{"compound": "Cd2ZnCl6", "space_group": "No. 164", "system": "+1.5% axial strain in the [11-20] direction", "method": "PBE+D3(BJ)", "theoretical minimum direct band gap [eV]": 3.566}
{"compound": "K2Sb2TiS6", "space_group": "No. 147", "method": "PBEsol", "theoretical minimum direct band gap [eV]": 0.797}
{"compound": "wurtzite MgO", "system": "-2.4% axial strain in the [1-100] direction", "method": "PBE", "theoretical minimum direct band gap [eV]": 3.513, "measured": "unstrained MgO (NaCl type, Fm-3m): band gap = 8.0 eV"}
{"compound": "Ga2PAs", "space_group": "No. 156", "system": "+4.5% shear deformation between [11-20] and [1-100]", "method": "PBE", "theoretical minimum direct band gap [eV]": 0.722, "measured": "GaP0.5As0.5 (alloy, F-43m): smallest direct gap = 2.04 eV (polycrystal, 1e+17 carriers per cm³, 300 K, electroreflectance)"}
{"compound": "β-TeO3", "system": "biaxially strained by -4.5% in the (0001) plane", "method": "LDA", "theoretical minimum direct band gap [eV]": 1.021}
{"compound": "Ge2Si", "space_group": "No. 12", "system": "biaxially strained by +0.5% in the (001) plane", "method": "B3PW91", "theoretical minimum direct band gap [eV]": 2.007}
{"compound": "HfPtSSe3", "space_group": "No. 6", "method": "r2SCAN+rVV10", "theoretical minimum direct band gap [eV]": 0.846}
{"compound": "InAlSb2", "space_group": "R3m", "system": "-3% uniaxial strain along [0001]", "method": "PBE0@PBE", "theoretical minimum direct band gap [eV]": 1.386}